| compound | symmetry | case | functional | remark | highest zone-center phonon frequency [cm-1] |
|---|---|---|---|---|---|
| trigonal SnSiO₄ | P3̄m1, No. 164 | - | rigid-ion Morse (force field) | without LO-TO splitting | 1100 |
| monoclinic YGaAl₄N₆ | Cm, No. 8 | - | PET-OMAD-S+D3(BJ) (machine-learned potential) | without LO-TO splitting | 786 |
| Ba2ZrPbO6 | I4/m | - | SevenNet-l3i5 (machine-learned potential) | without LO-TO splitting | 705 |
| cubic Na₃As | Fm3̄m, No. 225 | - | optB88-vdW | without LO-TO splitting | 182 |
| rock-salt YSb | Fm-3m | on the lattice of YBi | r²SCAN | without LO-TO splitting | 141 |
| rhombohedral Nb₂Co₃Ag | R3̄m, No. 166 | - | MACE-MPA-0 (machine-learned potential) | without LO-TO splitting | 315 |
| TaRePb2Si2 | C2/m | - | SevenNet-l3i5 (machine-learned potential) | without LO-TO splitting | 311 |
| orthorhombic Ga₅AlP₆ | C222, No. 21 | +1.2% equibiaxial strain in (001) | r²SCAN | without LO-TO splitting | 441 |